Task: estimate the r2SCAN result for bismuth-site titanium in BaSrBiSbO6 (R3) (on 1 of 4 sublattice sites).
Answer: lattice constant a 5.957 Å, lattice constant c 14.51 Å, mean distance from the doped site to its 6 nearest neighbours 2.049 Å and change in volume per atom -2.774 %

Task: estimate the r2SCAN result for ordered Mg0.25Zn0.75O (Cmcm).
Answer: lattice constant a 7.796 Å, lattice constant b 7.785 Å, lattice constant c 6.505 Å, density 4.785 g/cm³, mean distance to the nearest neighbour 1.940 Å and shortest distance between two atoms 1.933 Å

Task: estimate the r2SCAN result for Sc3Ru2Ir (P4/mmm).
Answer: lattice constant a 3.200 Å and lattice constant c 9.620 Å

Q: What does r2SCAN give for zirconium-site lutetium in ZrV2O7 (Pa-3) (on 1 of 4 sublattice sites)?
A: The lattice constant a is 8.972 Å, the mean distance from the doped site to its 6 nearest neighbours is 2.186 Å and the change in volume per atom is 1.982 %.

Q: What does r2SCAN give for silicon-site gallium (site 2 of 2) in ScSi2NbO8 (I-4) (on 1 of 4 sublattice sites)?
A: The lattice constant a is 4.720 Å, the lattice constant c is 10.44 Å, the mean distance from the doped site to its 4 nearest neighbours is 1.838 Å and the change in volume per atom is 3.027 %.

Q: What does r2SCAN give for sulfur-site phosphorus (site 2 of 2) in a sheet of NiCuS4 (on 1 of 24 sublattice sites)?
A: The lattice constant a is 5.300 Å, the lattice constant b is 10.53 Å, the height between the outermost atoms is 2.211 Å, the mean distance from the doped site to its 3 nearest neighbours is 2.138 Å and the change in area per atom is 0.707 %.

Q: What does r2SCAN give for aluminum-site tin (site 3 of 4) in Ru5Rh2Al7 (P2/m) (on 1 of 14 sublattice sites)?
A: The lattice constant a is 6.706 Å, the lattice constant b is 2.995 Å, the lattice constant c is 9.480 Å, the mean distance from the doped site to its 8 nearest neighbours is 2.640 Å and the change in volume per atom is 1.774 %.

Q: What does r2SCAN give for MnIrPtGa (I-4m2)?
A: The lattice constant a is 4.040 Å and the lattice constant c is 6.975 Å.

Task: estimate the r2SCAN result for aluminum-site zinc in α-cristobalite AlPO4 (on 1 of 4 sublattice sites).
Answer: lattice constant a 7.011 Å, lattice constant b 7.190 Å, lattice constant c 6.990 Å, mean distance from the doped site to its 4 nearest neighbours 1.900 Å and change in volume per atom -0.113 %

Task: estimate the PBEsol result for iron-site zirconium in Co2FeSi (Fm-3m) (on 1 of 8 sublattice sites).
Answer: lattice constant a 5.597 Å, mean distance from the doped site to its 8 nearest neighbours 2.514 Å and change in volume per atom 2.588 %

Task: estimate the r2SCAN result for titanium-site silicon in HfTi2N (Cmmm) (on 1 of 18 sublattice sites).
Answer: lattice constant a 4.584 Å, lattice constant b 8.418 Å, lattice constant c 3.038 Å, mean distance from the doped site to its 2 nearest neighbours 1.969 Å and change in volume per atom -1.087 %

Q: What does r2SCAN give for RhCo (P4/mmm)?
A: The lattice constant a is 2.679 Å, the lattice constant c is 3.552 Å, the density is 10.54 g/cm³, the mean distance to the nearest neighbour is 2.597 Å and the shortest distance between two atoms is 2.597 Å.

Task: estimate the r2SCAN result for lithium-site nickel in LiNbO2 (P63/mmc) (on 1 of 8 sublattice sites).
Answer: lattice constant a 2.909 Å, lattice constant c 10.48 Å, mean distance from the doped site to its 6 nearest neighbours 2.147 Å and change in volume per atom 1.156 %

Q: What does HSE06 give for oxygen-site selenium (site 1 of 3) in thortveitite-type Ca2As2O7 (C2/m) (on 1 of 21 sublattice sites)?
A: The lattice constant a is 7.154 Å, the lattice constant b is 9.119 Å, the lattice constant c is 5.057 Å and the change in volume per atom is 1.739 %.

Q: What does r2SCAN give for hafnium-site lutetium in Ba2HfSe4 (P21/m) (on 1 of 4 sublattice sites)?
A: The lattice constant a is 7.573 Å, the lattice constant b is 7.044 Å, the lattice constant c is 9.309 Å, the mean distance from the doped site to its 4 nearest neighbours is 2.618 Å and the change in volume per atom is -0.868 %.

Q: What does HSE06 give for LiSn3BiTe5 (R3m)?
A: The lattice constant a is 4.436 Å, the lattice constant c is 55.40 Å, the density is 6.386 g/cm³, the mean distance to the nearest neighbour is 3.067 Å and the shortest distance between two atoms is 3.038 Å.

Q: What does r2SCAN give for Cr2MnPd9 (P4/mmm)?
A: The lattice constant a is 3.896 Å and the lattice constant c is 11.69 Å.

Task: estimate the r2SCAN result for Cu5Si10GeP14 (Cm).
Answer: lattice constant a 12.15 Å, lattice constant b 11.12 Å and lattice constant c 9.028 Å

Q: What does r2SCAN give for tantalum-site hafnium in double perovskite Sr2YTaO6 (on 1 of 4 sublattice sites)?
A: The lattice constant a is 5.818 Å, the lattice constant b is 5.911 Å, the lattice constant c is 10.10 Å, the mean distance from the doped site to its 6 nearest neighbours is 2.075 Å and the change in volume per atom is 1.001 %.

Q: What does PBEsol give for gallium-site germanium (site 2 of 3) in U3Ga5 (Cmmm) (with 10% germanium)?
A: The lattice constant a is 7.991 Å, the lattice constant b is 9.055 Å, the lattice constant c is 3.920 Å, the mean distance from the doped site to its 12 nearest neighbours is 2.958 Å and the change in volume per atom is 0.675 %.

Task: estimate the PBEsol result for Co4Ru3Ni (P-4m2).
Answer: lattice constant a 3.558 Å, lattice constant c 7.210 Å, density 10.87 g/cm³, mean distance to the nearest neighbour 2.513 Å and mean distance from Ru to its 12 nearest neighbours 2.532 Å

Q: What does r2SCAN give for sulfur-site arsenic (5-fold site) in LaAuS2 (Pbcm) (on 1 of 16 sublattice sites)?
A: The lattice constant a is 6.283 Å, the lattice constant b is 7.466 Å, the lattice constant c is 7.934 Å, the mean distance from the doped site to its nearest neighbour is 2.615 Å and the change in volume per atom is 0.894 %.

Task: estimate the r2SCAN result for La2AlSi (Amm2).
Answer: lattice constant a 4.137 Å, lattice constant b 4.607 Å, lattice constant c 11.61 Å, density 4.997 g/cm³, mean distance to the nearest neighbour 2.897 Å and shortest distance between two atoms 2.574 Å

Task: estimate the HSE06 result for CsFeGaF6 (P312).
Answer: lattice constant a 5.429 Å, lattice constant c 6.471 Å, density 3.745 g/cm³, mean distance to the nearest neighbour 2.048 Å and shortest distance between two atoms 1.904 Å